DFT results

formula  space group  system  theory  remark  average DOS within approximately ±0.4 eV of the Fermi level [states/eV per atom]
Ba2GeBi5  I4mm, No. 107  neutral Ge-on-Bi antisite defect (Ge_Bi) (5-fold site), calculated in a cell of 32 atoms  r2SCAN meta-GGA  doubtful: the cells may differ in a second way, such as a distortion that only some of them made, so their differences needn't come from the stated change  0.460